Calculated properties

molybdenum(VI) nitride trichloride (P$\bar{1}$)
functional: r²SCAN+D4
total magnetic moment per atom: 0.00 Bohr magnetons per atom

Ti$_3$Cu$_4$Si$_4$ (Immm)
functional: r²SCAN
atomic volume: 13.5 Å³/atom

Cs$_2$NaAl$_3$F$_{12}$ (R$\bar{3}$m)
functional: PBE
E$_f$: -3.35 eV/atom

LaYAl$_2$O$_6$ (P2$_1$/m)
functional: PBE
total magnetic moment per atom: 0.00 Bohr magnetons per atom

Ag$_5$Hg$_2$Cl$_9$ (C2/m)
functional: r²SCAN
E$_f$: -0.68 eV/atom

NaTcCl$_6$ (R$\bar{3}$)
functional: r²SCAN+rVV10
computed band-gap energy: 0.00 eV

NiCrVO$_5$ (C2/c)
functional: a test of r²SCAN+U's magnetic order (no splitting calculated)
mean altermagnetic spin-splitting energy calculated with the HSE06 hybrid functional: 0.000 eV

VF3 (R-3c)
functional: a test of r²SCAN+U+rVV10's magnetic order (no splitting calculated)
mean altermagnetic spin-splitting energy calculated with the HSE06 hybrid functional: 0.000 eV